amorphous oxide with a metal composition of In:Ga:Zn = 1:1:4, Zn atom (with a share of the trapped electrons; neighbours O at 1.97, 2.05 and 2.07 Å; nearest metal Zn at 2.50 Å; 1.58 Å from the defect) at an O vacancy holding one H (charge -1; as H on metal; the missing O was bonded to 4 Zn; nearest metals Zn at 1.1 Å, Zn at 1.6 Å, Zn at 2.2 Å, Zn at 3.2 Å and Zn at 3.3 Å)
functional: LAK ΔSCF on r2SCAN geometries
remark: not checked against measurements; a learned potential made the glass; metals trap two of the electrons, and in HSE06 such forms are almost never as stable as charge +1; includes a lasting rearrangement of the glass; without the cell's charged background, about 0.2 eV higher per unit of positive charge
E_B(Zn 2p) − ⟨E_B(Zn 2p, defect-free film)⟩: 0.04 eV

amorphous In-Ga-Zn oxide (In:Ga:Zn = 10:1:1), Zn atom (neighbours O at 1.99, 2.02, 2.06, 2.08 and 2.09 Å; nearest metal In at 2.92 Å), defect-free, quenched sample 4
functional: LAK ΔSCF on r2SCAN geometries
remark: not checked against measurements; a learned potential made the glass
E_B(Zn 2p) − ⟨E_B(Zn 2p, defect-free film)⟩: -0.16 eV

amorphous In-Zn oxide (In:Zn = 1:1), Zn atom (neighbours O at 1.96, 1.97 and 1.98 Å; H at 1.76 Å; nearest metal Zn at 2.76 Å; 1.76 Å from the defect) at an O vacancy holding one H (charge +1; as H on metal; the missing O was bonded to 1 In and 3 Zn; nearest metals Zn at 1.7 Å, In at 2.2 Å, Zn at 2.4 Å, Zn at 2.5 Å and In at 3.3 Å)
functional: LAK ΔSCF on r2SCAN geometries
remark: not checked against measurements; a learned potential made the glass; without the cell's charged background, about 0.2 eV higher per unit of positive charge
E_B(Zn 2p) − ⟨E_B(Zn 2p, defect-free film)⟩: 0.06 eV

monoclinic InGaZnO4 (IGZO) (#10), vacancy–hydrogen complex (V_O–H_i), Ga and Zn ordered in rows, charge +1, on the O site with 2 Ga at 1.88 to 2.15 Å and 2 Zn at 1.97 Å, atom: Zn with 4 O at 1.96 to 2.20 Å, 2.0 Å from the defect
functional: HSE06 ΔSCF on r2SCAN geometries
remark: such values missed their lab check, which had only other elements
Zn 2p core-level shift relative to the perfect crystal: 0.89 eV

amorphous In-Zn oxide (In:Zn = 1:5), Zn atom (neighbours O at 1.98, 1.99 and 2.00 Å; H at 1.71 Å; nearest metal Zn at 3.00 Å; 1.71 Å from the defect) at an O vacancy holding one H (charge -1; as H on metal; the missing O was bonded to 4 Zn; nearest metals Zn at 1.8 Å, Zn at 1.9 Å, Zn at 2.4 Å, Zn at 2.6 Å and Zn at 3.2 Å)
functional: r2SCAN ΔSCF
remark: not checked against measurements; a learned potential made the glass; it may ionize in a larger cell; metals trap two of the electrons, and in HSE06 such forms are almost never as stable as charge +1; without the cell's charged background, about 0.2 eV higher per unit of positive charge
E_B(Zn 2p) − ⟨E_B(Zn 2p, defect-free film)⟩: 0.51 eV

amorphous oxide with a metal composition of In:Ga:Zn = 4:2:3, Zn atom (neighbours O at 1.85, 1.87 and 1.91 Å; nearest metal In at 3.01 Å; 2.28 Å from the defect) at an O vacancy (charge +2; the missing O was bonded to 1 In, 1 Ga and 2 Zn; nearest metals Zn at 2.3 Å, Zn at 2.3 Å, Ga at 2.9 Å, Ga at 3.2 Å and In at 3.7 Å)
functional: r2SCAN ΔSCF
remark: not checked against measurements; a learned potential made the glass; includes a lasting rearrangement of the glass; without the cell's charged background, about 0.2 eV higher per unit of positive charge
E_B(Zn 2p) − ⟨E_B(Zn 2p, defect-free film)⟩: 0.68 eV

amorphous In-Ga-Zn oxide (In:Ga:Zn = 1:3:6), Zn atom (neighbours O at 1.97, 2.08 and 2.09 Å; H at 1.56 Å; nearest metal Ga at 2.97 Å; 1.56 Å from the defect) at interstitial H (charge -1; as H on metal; nearest metals Zn at 1.6 Å, Ga at 2.4 Å, Zn at 2.8 Å, Zn at 2.9 Å and Zn at 3.0 Å)
functional: LAK ΔSCF on r2SCAN geometries
remark: not checked against measurements; a learned potential made the glass; usually not the lowest form at this charge; without the cell's charged background, about 0.2 eV higher per unit of positive charge
E_B(Zn 2p) − ⟨E_B(Zn 2p, defect-free film)⟩: 0.00 eV

amorphous In-Zn oxide (In:Zn = 2:1), Zn atom (neighbours O at 2.04, 2.04, 2.07 and 2.20 Å; H at 1.72 Å; nearest metal Zn at 2.86 Å; 1.72 Å from the defect) at an O vacancy holding two H (charge +2; as one H on metal and a hydroxyl; the missing O was bonded to 2 In and 2 Zn; nearest metals In at 2.0 Å, Zn at 2.1 Å, In at 2.7 Å, Zn at 3.3 Å and Zn at 3.4 Å)
functional: LAK ΔSCF on r2SCAN geometries
remark: not checked against measurements; a learned potential made the glass; without the cell's charged background, about 0.2 eV higher per unit of positive charge
E_B(Zn 2p) − ⟨E_B(Zn 2p, defect-free film)⟩: 0.00 eV